formula; space group; case; method; remark; formation enthalpy [eV/atom]
Hf2TaPdSi4; Pmm2; -; r²SCAN; -; -0.33
AuPd2AgSn2; P3m1; -; AM05; -; -0.28
Mn2FeCo; Imm2; -; HSE06; doubtful: it includes the strain energy of another functional's geometry; 0.51
SnPd2Te3Se3; P3m1; -; rev-vdW-DF2; -; -0.28
ZrFeCo4; F-43m; -; LAK; doubtful: it includes the strain energy of another functional's geometry; -0.11
ordered Sn0.25Ge0.75S0.25Te0.25Se0.5; Aem2; -; PET-MAD-S 1.6 (machine-learned potential); doubtful: the cell's symmetry or starting geometry may have kept it from a lower structure; -0.17
ordered Mg0.5Zn0.5Se0.75Te0.25; C2; -; HSE06; doubtful: it includes the strain energy of another functional's geometry; -1.04
Nb2PtLi3; Pmm2; -; WC; doubtful: it includes the strain energy of another functional's geometry; 0.15
Sr2HfBiO6; P21/c; -; MACE-MPA-0 (machine-learned potential); -; -2.75
RuPd2Au6; Immm; -; PBEsol; -; 0.12
WCr4Al; F-43m; -; r²SCAN; -; 0.13
PbGe2SeTe2; Immm; -; LAK; doubtful: it includes the strain energy of another functional's geometry; -0.07
ordered Mg0.25Cd0.5Zn0.25Te; P-42m; -; GAM; -; -0.38
ScMnGe; Pnma; -; AM05; not the ground state; -0.55
B2 CuZr; -; -; r²SCAN; -; -0.09
GeBi2Sb2Te7; P-3m1; -; r²SCAN; doubtful: it includes the strain energy of another functional's geometry; -0.16
Hf3B2; P4/mbm; -; LAK; doubtful: it includes the strain energy of another functional's geometry; -0.42
La6Co2Pd; P-31m; P-31m ordered phase, 33% dissimilar pairs; r²SCAN; -; -0.12
MgMnZn2N; P4/mmm; -; MACE-MPA-0 (machine-learned potential); not the ground state; 0.06
BaCaSbH; P63mc; -; LAK; -; -0.91
MgSnF6; Fm-3m; -; SCAN; doubtful: it includes the strain energy of another functional's geometry; -3.14
Sc2CoGaGe; C2/m; -; LDA; doubtful: it includes the strain energy of another functional's geometry; -0.74
Pd2GaPb3; Fmm2; -; PBEsol; -; -0.22
Pb2La2ZnW2O12; R-3; -; HSE06; -; -2.34
EuMg5; P6/mmm; -; HSE06; -; -0.06
K2Ti2O5; C2/m; -; MACE-MPA-0 (machine-learned potential); -; -2.83
Sc3Cd2In; P4/mmm; -; PBEsol; -; -0.39
ordered W0.25Mo0.75S1.75Te0.25; Pm; -; SevenNet-0 (machine-learned potential); doubtful: it includes the strain energy of another functional's geometry; -0.81
MgCdGe2As4; P1; -; PET-OMat-S (machine-learned potential); -; -0.17
Pd7Si; Fm-3m; -; TM; doubtful: it includes the strain energy of another functional's geometry; -0.24
Ti5Ru3; Im-3m; -; r²SCAN; -; -0.60
CaCdPH; P63mc; -; SevenNet-l3i5 (machine-learned potential); -; -0.54